First-principles data

Formula	Symmetry	Case	Theory	Remark	Result
bare W(100) slab	-	one impact of a neutral 15 eV He atom, incident along the normal, on a line that passes 1.45 Å from W at the top and 1.35 Å from W 1.5 Å below the top, slab at 0 K, at the moment of the greatest force on the projectile	RPBE on r2SCAN geometries	not checked against measurements; one trajectory, not a mean	relative potential energy (reference: substrate at rest, projectile far from the surface) 13.32 eV
Ti-doped monoclinic ZrO2 (P21/c) with 3.12% of cation sites substituted	-	stress-free, one quasi-random Zr31TiO64 cell	r2SCAN+rVV10	not checked against measurements	mean high-frequency relative permittivity 4.95
HfRe2	P63/mmc, No. 194	r2SCAN structure	LAK + Boltzmann transport with a constant relaxation time	the same calculation in r2SCAN missed its lab check on Hall coefficients for a constant mean free path	initial slope dρ_H/dB of the ordinary Hall resistivity for B ∥ a at 295 K (negative if electron-like) -1.21 ×10⁻¹⁰ m³/C; ordinary weak-field Hall coefficient at 295 K with the field along the c axis (negative for electron-like carriers) 4.96 ×10⁻¹⁰ m³/C; direction-averaged ordinary low-field Hall coefficient R_H at 295 K (negative for electrons) 0.847 ×10⁻¹⁰ m³/C
isolated neutral Li–Hg atom pair	-	lowest electronic state found, spin-unrestricted	scalar-relativistic r2SCAN	-	net unpaired electron count at an internuclear distance of 2.6 Å 1
gallium mononitride	-	oxygen interstitial (O_i), charge +1, 1 unpaired electron	r²SCAN	-	on-site IFC of O (softest axis) 2.8 eV/Å²; on-site IFC of O (intermediate axis) 17.0 eV/Å²; on-site force constant of O along the stiffest direction 41.8 eV/Å²
gaseous SnBrI3	-	name: bromotriiodotin	ωB97M-V//ωB97X-D3(BJ)	-	energy change of the cation on relaxation from the neutral geometry -0.65 eV; energy change of the anion on relaxation from the neutral geometry -0.95 eV
Al0.67Sc0.33N (wurtzite), Gd content 2.08% of cation sites	-	stress-free, one quasi-random Al31Sc16GdN48 cell, uniform polarization reversal through the layered hexagonal structure	LDA	the same calculation in r2SCAN+rVV10 missed its lab check; real films switch at far lower fields	intrinsic switching field from the maximum slope of the energy path, forward 8.7 MV/cm; intrinsic coercive field from the maximum slope of the switching path, backward 9.1 MV/cm
dissociation of TiFCl⁻ into TiF⁻ and Cl in the gas phase	-	-	ωB97M-V//ωB97X-D3(BJ)	not checked against measurements; a ground state's spin is unsure	ΔE of dissociation at 0 K 5.23 eV
*SiF2I → *SiFI + *F on NbSi2(10-12) (Si-terminated)	-	-	r2SCAN+rVV10//rev-vdW-DF2	not checked against measurements	reaction energy with each species adsorbed separately 0.28 eV
low-density amorphous structure of InGaZnO4 at 5.24 grams per cubic centimetre	-	O atom (bonded to 3 In and 1 Zn; 3.27 Å from the defect) at an O vacancy holding two H (charge 0; as two H on metals; the missing O was bonded to 2 In and 1 Ga; nearest metals Ga at 1.8 Å, In at 2.3 Å, In at 2.4 Å, Ga at 3.2 Å and Ga at 3.4 Å)	LAK on r2SCAN geometries	such values missed their lab check; a learned potential made the glass; the sign means little, as η is near 1	¹⁷O quadrupole coupling constant (C_Q) -2.12 MHz
an O vacancy holding two H in amorphous Ga-Zn oxide (Ga:Zn = 1:5)	-	mean over sites	HISS + transition-state theory with r2SCAN prefactors	a learned potential made the glass; not checked against measurements	log10 rate constant (s⁻¹) at 100 °C for M–H → M′–H transfer over the lowest barrier, q = 0 3.2; log10 rate constant (s⁻¹) at 250 °C for M–H → M′–H transfer over the lowest barrier, q = 0 6.1; log10 rate constant (s⁻¹) at 400 °C for M–H → M′–H transfer over the lowest barrier, q = 0 7.7
gas-phase reaction Si(nPr)(OMe)3 + NH3 → Si(NH2)(OMe)3 + C3H8	-	-	ωB97M-V//PBE0-D3(BJ)	-	ΔrH(298 K) -65.6 kJ mol⁻¹; ΔG (298 K, 1 bar) -71 kJ mol⁻¹; ΔG (500 K, 1 bar) -77 kJ mol⁻¹; ΔG (700 K, 1 bar) -84 kJ mol⁻¹
isolated neutral Ca–Mo atom pair	-	lowest electronic state found, spin-unrestricted	scalar-relativistic r2SCAN	-	net unpaired electron count at an internuclear distance of 0.7 Å 0.00; net unpaired electron count at an internuclear distance of 0.8 Å 0.00; net unpaired electron count at an internuclear distance of 0.9 Å 0.00; net unpaired electron count at an internuclear distance of 1 Å 2; net unpaired electron count at an internuclear distance of 1.1 Å 2; net unpaired electron count at an internuclear distance of 1.2 Å 2
hydroxylated (101) face of α-cristobalite SiO2 with 4.9 OH nm⁻² present as single silanols	-	band of the Si-O stretch of OH bonded to Hf and Si (mixed with the motion of the slab's own bonds; one mode per cell) at the reacting site after the step O-H* + HfCl4 → O-HfCl3* + HCl, 1.6 nm² cell	GGA-PBEsol	not checked against measurements; the product may have lower forms; less sure, as it couples to atoms that were held; rough, from few k-points	IR intensity per cell summed over both in-plane directions 450 km/mol
aqueous cleavage of the Si-O bond of Si(CH3)2(CH2OC(O)(C(CH3)(=CH2)))-OCH3 by OH⁻	-	3 further explicit waters, etchant at 1 mol/L, associative path	LC-ωPBE-D3(BJ)/SMD//B3LYP-D4	this method missed its lab check; the change with temperature is unreliable	log10 k (Eyring, per bond, k in s⁻¹, 80 °C, 1 M etchant) 2.1
clean (110) surface of molybdenum	-	C atom (bonded to H and 2 N, and to 2 Mo of the surface) of intact adsorbed 1,2,4-triazole, coverage 0.89 per nm²	PBEsol ΔSCF on r2SCAN+rVV10 geometries	its lab check passed, but had no case like this	C 1s binding energy (referenced to the Fermi level, calibrated to one measured line) 285.96 eV